Compound & Space group & Case & experiment & Theory & Result \\
\hline
Sr2CdSiF2 & P63/mmc & - & - & r²SCAN & ρ 4.47 g/cm3; energy above the convex hull of competing phases 97 meV atom⁻¹; E_coh per atom 4.09 eV/atom \\
C3Ta7 & P-3m1 & - & - & r²SCAN & ρ 15.07 g/cm3; energy above the convex hull of competing phases 84 meV atom⁻¹; E_coh per atom 8.40 eV/atom; density of states at the Fermi energy 0.32 per eV per atom \\
AlTi6Zn & Fm-3m & - & - & r²SCAN & ρ 4.81 g/cm3; energy above the convex hull of competing phases 15 meV atom⁻¹; E_coh per atom 4.34 eV/atom; density of states at the Fermi energy 0.82 per eV per atom \\
O4Pt2Y & I41/a & - & - & r²SCAN & ρ 10.71 g/cm3; energy above the convex hull of competing phases 18 meV atom⁻¹; E_coh per atom 5.65 eV/atom; density of states at the Fermi energy 0.28 per eV per atom \\
B2Fe3Mn2 & I41/amd & - & - & r²SCAN & ρ 7.24 g/cm3; energy above the convex hull of competing phases 47 meV atom⁻¹; E_coh per atom 4.91 eV/atom; density of states at the Fermi energy 0.50 per eV per atom \\
Al5MoO9 & P-3 & - & - & r²SCAN & ρ 4.66 g/cm3; energy above the convex hull of competing phases 19 meV atom⁻¹; E_coh per atom 6.33 eV/atom \\
CsCl-type CoHf & - & - & - & r²SCAN & ρ 12.39 g/cm3; energy above the convex hull of competing phases -169 meV atom⁻¹; E_coh per atom 5.96 eV/atom; density of states at the Fermi energy 0.38 per eV per atom \\
O10Zr9 & Amm2 & - & - & r²SCAN & ρ 6.87 g/cm3; E_coh per atom 7.19 eV/atom \\
HfTaC2 & Fd-3m & - & Ta0.5Hf0.5C (alloy, rock salt, Fm-3m): density = 13.6 g/cm³ (X-ray diffraction) & r²SCAN & ρ 13.58 g/cm3; energy above the convex hull of competing phases -14 meV atom⁻¹; E_coh per atom 8.32 eV/atom; density of states at the Fermi energy 0.27 per eV per atom \\
Fe5MnRh2 & Pn-3m & - & - & r²SCAN & ρ 8.70 g/cm3; energy above the convex hull of competing phases 90 meV atom⁻¹; E_coh per atom 4.79 eV/atom; density of states at the Fermi energy 0.61 per eV per atom \\
In2NSc6 & Fm-3m & - & - & r²SCAN & ρ 4.67 g/cm3; energy above the convex hull of competing phases 44 meV atom⁻¹; E_coh per atom 4.58 eV/atom; density of states at the Fermi energy 0.82 per eV per atom \\
Al3Mo & Immm & NM calculation & - & r²SCAN & ρ 4.93 g/cm3; E_coh per atom 4.39 eV/atom; density of states at the Fermi energy 0.822 per eV per atom \\